First-principles data

We ran PET-MAD-S 1.6 (machine-learned potential) on triclinic Au6 Cu2 Zn1 in P1̄ (remark: doubtful: the cell and its end members may not have kept one structure) and found that its energy of mixing from Au2Cu and Au2Zn in the C2/m structure is -10.52 meV/atom.